Task: estimate the PBE result for CoFe3B4 [Pm].
Answer: average of the 7 shortest interatomic distances from the Co site 2.118 Å